Simulation summary

| compound | symmetry | case | functional | H − H(Pnnm) [meV/atom] |
|---|---|---|---|---|
| cubic BeSe2 | Pa-3, cubic | at 2 GPa | rMS-RPBEl | -28.49 |